{"formula": "SnTiHf2Pb4O12", "sg": "#107", "xc": "DFT (PBE)", "remark": "doubtful: it includes the strain energy of another functional's geometry", "ΔH_mix relative to Pb2HfTiO6 (P4mm) and Pb2HfSnO6 (P4mm) [meV per atom]": -0.113}